Crystal	Symmetry	Theory	Result
Mg5PdIn4	P4/mmm	r2SCAN meta-GGA	interband ε2 (0.5 eV) 89; interband ε2 (0.75 eV) 42; interband ε2 (1 eV) 48; interband ε2 (1.25 eV) 55; interband ε2 (1.5 eV) 25; interband ε2 (2 eV) 16
τ-phase Tm2Ni21B6	-	r2SCAN meta-GGA	interband ε2 (0.5 eV) 93; interband ε2 (0.75 eV) 75; interband ε2 (1 eV) 51; interband ε2 (1.25 eV) 35; interband ε2 (1.5 eV) 26; interband ε2 (2 eV) 17
MgFeV(P2O7)2	P1	r2SCAN+U	site moments (Fe) 3.98 μB; site moments (V) -1.52 μB
Ru5AlGe4	P4/mmm	r2SCAN meta-GGA	electrons per atom (filled shells, Ru 4d) 7.6; band centre from the Fermi level (filled shells, Ru 4d) -2.67 eV; electrons per atom (filled shells, Al 3p) 2.0; band centre from the Fermi level (filled shells, Al 3p) -4.17 eV; electrons per atom (filled shells, Ge 4s) 1.3; band centre from the Fermi level (filled shells, Ge 4s) -9.88 eV
Mg4CuAu3	R-3m	r2SCAN meta-GGA	resistivity times mean free path along worst axis 10.4 ×10⁻¹⁶ Ω m²
Na(CH4ON2)Cl·H2O	C2	r2SCAN+rVV10 shifted to the HSE06 gap	onset of direct absorption at 1 per μm 7.13 eV; computed onset above band gap 0.57 eV; onset of direct absorption at 10 per μm 7.52 eV; direct absorption at 589 nm 0.00 per μm; efficiency of an ideal solar cell 0.5 μm thick by direct absorption 0.0 %
Ca2AgZn3Al4	P-4m2	r2SCAN meta-GGA	mean Bader charge (Ca) 1.38 e; mean Bader charge (Ag) -1.41 e; mean Bader charge (Zn) -1.41 e; mean Bader charge (Al) 0.72 e
RaSrAl4O8	Imm2	r2SCAN shifted to the HSE06 gap	onset of direct absorption at 1 per μm 6.63 eV; computed onset above band gap 0.65 eV; onset of direct absorption at 10 per μm 7.22 eV; direct absorption at 589 nm 0.00 per μm; efficiency of an ideal solar cell 0.5 μm thick by direct absorption 0.0 %